Calculated properties

Q: What does binary-encounter-Bethe (BEB) theory on Hartree-Fock orbitals with an ωB97M-V threshold give for gaseous Cu(O2CH)2 (name: bis(formato)copper) (remark: not checked against measurements; its ionization threshold is unsure)?
A: The σ_ion (total, electron impact, 12 eV) is 0.0395 Å², the σ_ion (total, electron impact, 15 eV) is 0.470 Å² and the σ_ion (total, electron impact, 20 eV) is 1.98 Å².

Task: estimate the binary-encounter-Bethe (BEB) theory on G0W0 levels//ωB97X-D3(BJ) result for gaseous PFBr2 (name: dibromofluorophosphine) (remark: not checked against measurements).
Answer: σ_ion (total, electron impact, 12 eV) 0.491 Å², σ_ion (total, electron impact, 15 eV) 2.30 Å², σ_ion (total, electron impact, 20 eV) 5.17 Å², σ_ion (total, electron impact, 30 eV) 9.01 Å², σ_ion (total, electron impact, 50 eV) 11.9 Å² and σ_ion (total, electron impact, 70 eV) 12.3 Å²

Q: What does binary-encounter-Bethe (BEB) theory on Hartree-Fock orbitals with an ωB97M-V threshold give for gaseous Cu(OH)2 (name: dihydroxocopper) (remark: not checked against measurements; its ionization threshold is unsure)?
A: The σ_ion (total, electron impact, 12 eV) is 0.0504 Å² and the σ_ion (total, electron impact, 15 eV) is 0.460 Å².

Q: What does binary-encounter-Bethe (BEB) theory on Hartree-Fock orbitals with an ωB97M-V threshold give for gaseous ZrO(OH)2 (name: dihydroxooxozirconium) (remark: not checked against measurements)?
A: The σ_ion (total, electron impact, 12 eV) is 0.114 Å² and the σ_ion (total, electron impact, 15 eV) is 0.957 Å².

Q: What does binary-encounter-Bethe (BEB) theory on G0W0 levels//ωB97X-D3(BJ) give for gaseous SiMeBr3 (name: tribromo(methyl)silane) (remark: not checked against measurements)?
A: The σ_ion (total, electron impact, 12 eV) is 0.684 Å², the σ_ion (total, electron impact, 15 eV) is 3.46 Å², the σ_ion (total, electron impact, 20 eV) is 8.27 Å², the σ_ion (total, electron impact, 30 eV) is 14.2 Å², the σ_ion (total, electron impact, 50 eV) is 18.3 Å² and the σ_ion (total, electron impact, 70 eV) is 18.6 Å².

Task: estimate the binary-encounter-Bethe (BEB) theory on G0W0 levels//ωB97X-D3(BJ) result for gaseous TiH3(SH) (name: trihydrido(sulfanyl)titanium) (remark: not checked against measurements).
Answer: σ_ion (total, electron impact, 12 eV) 0.400 Å², σ_ion (total, electron impact, 15 eV) 2.01 Å², σ_ion (total, electron impact, 20 eV) 4.47 Å², σ_ion (total, electron impact, 30 eV) 7.38 Å², σ_ion (total, electron impact, 50 eV) 9.25 Å² and σ_ion (total, electron impact, 70 eV) 9.47 Å²